First-principles data

| compound | space group | system | method | calculated E_g [eV] | lab value |
|---|---|---|---|---|---|
| monoclinic aluminium niobate | - | [010] axis strained uniaxially by +0.8% | GGA-PBEsol | 3.5 | - |
| Ni7Ga3 | C2/m | - | r²SCAN | 0.0 | - |
| Mg7SnO8 | R-3m | - | HSE | 0.7 | - |
| CdPbAs2 | Ama2 | - | GGA-PBEsol | 0.0 | - |
| Na2AuGaF6 | C2/m | - | GGA-PBEsol | 2.7 | - |
| Ta2FeCu | P4/mmm | keeping the Hf2FeCu lattice | HISS | 0.0 | - |
| Ca6Cd2N | Fm-3m | +1% biaxial strain in the (111) plane | HSE | 0.0 | - |
| Ba2Ni3PdP8 | P-4m2 | - | HSE | 0.0 | - |
| chromium diantimonide | Pnn2 | +2% uniaxial deformation along [100], cell otherwise fixed | DFT-LDA | 0.0 | unstrained CrSb2 (Pnnm): band gap 0.14 eV (200 to 260 K, thermal gap, resistivity versus temperature) |
| Li2NbO3 | Immm | - | BLYP | 0.0 | - |
| AuInGa4Se8 | P-42m | - | r²SCAN | 0.6 | - |
| Cd4SnSe5 | I-4 | keeping the Cd4ZnSe5 lattice | r2SCANh | 1.9 | - |
| Ti4Ni | I4/m | - | GGA-PBEsol | 0.0 | - |
| Ba2LaRuO6 | R-3 | - | WC | 0.2 | - |
| Li4MnTe4 | I-42m | - | GGA-PBEsol | 0.0 | - |
| Cs2NiBrCl5 | I4mm | biaxially strained by -1.2% in the (001) plane | rSCAN | 0.8 | - |
| VNb2Si2C5 | P3m1 | - | vdW-DF2 | 0.0 | - |
| ZrPdSi | Pnma | P = 6 GPa | HSE | 0.0 | - |
| β-uranium sesquinitride | - | - | r2SCAN+SOC | 0.0 | - |
| KLaZrSnO6 | I-4 | - | HSE06@PBE | 6.0 | - |
| Y4BiSb3 | Cmmm | P = 1 GPa | r²SCAN | 0.0 | - |
| scandium sesquisulfide | Fddd | biaxially strained by -1.2% in the (001) plane | r²SCAN | 1.3 | unstrained Sc2S3 (Fddd): band gap 2.8 eV |
| Hf2Te | C2/m | +3% biaxial strain in the (001) plane | MS-PBEl | 0.0 | - |
| NaCuC2 | P4/mmm | - | HSE | 2.2 | - |
| CaSbO3 | R-3 | +4.5% shear strain between [11-20] and [0001] | HSE | 2.5 | - |
| MnNi8Pt2Pd | Amm2 | - | HSE | 0.0 | - |
| vanadium oxyphosphate | P4/nmm | initial space group P4/nmm | DSH | 4.3 | - |
| bismuth trioxide | P31c | biaxially strained by -2.4% in the (0001) plane | r²SCAN | 2.0 | unstrained Bi2O3 (α, monoclinic, P21/c): band gap 2.8 eV |
| NiPt3Te4 | Fmmm | - | N12-SX | 0.0 | - |
| HfZr3O8 | I-42m | +1.5% biaxial strain in the (100) plane, other dimensions held | DD-RSH-CAM | 6.7 | - |
| V10CuAu | C2/m | - | WC | 0.0 | - |
| TiMn2S6 | C2/m | P = 4 GPa | rev-vdW-DF2+SOC | 0.0 | - |